We ran v2-sregTM on Zr3AlC2 MAX phase and found that its density of states within about 0.4 eV of the Fermi level is 0.293 states/eV per atom. We ran LDA on a neutral In-site vacancy (V(In)) (site 1 of 4) in In4Ga2P3Sb3 [P1] (36-atom simulation cell) and found that its density of states within about 0.4 eV of the Fermi level is 0.256 states/eV per atom.